Computed values

We ran PET-OMat-S (machine-learned potential) on monoclinic PdNi₂Co₄Fe (Pm, no. 6) and found that its formation energy referenced to the Pm phases of FeCo₄Pd₃ and FeCo₄Ni₃ is 10.59 meV per atom.

When FeCo4NiPd2 (Cm) is calculated with BEEF-vdW (remark: doubtful: it includes the strain energy of another functional's geometry), the formation energy referenced to the Pm phases of FeCo₄Pd₃ and FeCo₄Ni₃ is 13.69 meV per atom.